1. shorted wurtzite-Al0.67Sc0.33N (0001) capacitor with Pt(111) as the lower and Au(111) as the upper electrode, 8 cation planes thick, ordered alloy with zigzag chains of the rarer cation, fcc Pt and fcc Au strained to fit the film, abrupt single-domain model, polarized toward the top interface, at the interface that the polarization points toward: r²SCAN+rVV10 (remark: not checked against measurements) density of atomic contacts across the interface between film-side Al and electrode-side Au 7.2 per nm², shortest contact distance between film Al and electrode Au atoms 2.59 Å, interatomic distance averaged over Al(film)···Au(electrode) contacts 2.63 Å, density of atomic contacts across the interface between film-side Sc and electrode-side Au 10.9 per nm², shortest contact distance between film Sc and electrode Au atoms 2.88 Å, interatomic distance averaged over Sc(film)···Au(electrode) contacts 3.02 Å
2. F-covered Nb(110) at a coverage of 4.3 F atoms/nm², starting from the clean surface, surface area of 0.92 nm² per cell: rev-vdW-DF2//r²SCAN+rVV10 (remark: r2SCAN+rVV10 missed its lab check on level shifts) surface work function 4.60 eV, work function change relative to the unmodified surface -0.12 eV
3. the gas-phase protolysis Ta(CH3)3Cl2 + N2H4 → Ta(NH2NH)(CH3)3Cl + HCl: ωB97X-D3(BJ) Δ_rS(298 K, 1 bar) -32.2 J/(mol K), zero-point energy correction to the reaction enthalpy -7.5 kJ/mol
4. a-InGaZnO4 surface at a coverage of 6.9 OH/nm², band of the bend of OH bonded to Ga and In (the lower in wavenumber of 2 such; one mode per cell) at the reacting site after the step O-ZrCl3* + H2O → O-ZrCl2(OH)* + HCl (earlier: ZrCl4 binds at O-H and loses Cl as HCl), in-plane cell area of 1.2 nm²: r²SCAN+rVV10 (remark: not checked against measurements; one small patch, and a learned potential made the glass; other bonds also changed, which the equation doesn't show; the product may have lower forms) infrared intensity per cell for polarization perpendicular to the surface 0.6 km/mol
5. reaction Ir(hfac)(CO)2* → Ir(CO)2* + hfac* on Ir(111) precovered with 5.0 O per nm², 1.61 nm² cell, hfac: hexafluoroacetylacetonate: r²SCAN+rVV10//rev-vdW-DF2 (remark: the same calculation in rev-vdW-DF2 missed its lab check on clean surfaces' barriers; the barrier may be far too high, as the path may not begin at the reactant's lowest pose; DFT didn't follow the whole path; the clean surface's value is doubtful) TS energy shift, covered minus clean surface, gas-referenced 0.92 eV
6. gas-phase RuH2(PF3)3·N2O reactant complex for oxygen transfer giving RuH2(O)(PF3)3 + N2, singlet state: ωB97M-V//ωB97X-D3(BJ) (remark: not checked against measurements) enthalpy minus the summed enthalpies of the isolated reactants, all at 298 K -74.1 kJ/mol
7. diffusion of the pair of substitutional S and a vacancy on Si sites along the coincidence interface of tetragonal MoSi2(110) with two sheets of graphene, matched at 4:13 surface cells, rotated by 13.9°, graphene strained by 2.1% and 1.8%: rev-vdW-DF2 (remark: the same calculation in r2SCAN missed its lab check; an idealized interface; may be too low, as the bulk's cell is small) E_seg relative to the same defect in bulk MoSi2 (negative = bound) -2.09 eV
8. gaseous MoOCl4, name: tetrachlorooxomolybdenum: G0W0@ωB97X-D3(BJ)//ωB97X-D3(BJ) (remark: not checked against measurements) ionization energy of occupied level 1, counted from the highest, degenerate levels grouped 11.0 eV, ionization energy of occupied level 2, counted from the highest, degenerate levels grouped 11.8 eV, ionization energy of occupied level 3, counted from the highest, degenerate levels grouped 12.3 eV, ionization energy of occupied level 4, counted from the highest, degenerate levels grouped 12.9 eV, ionization energy of occupied level 5, counted from the highest, degenerate levels grouped 13.4 eV, ionization energy of occupied level 6, counted from the highest, degenerate levels grouped 14.4 eV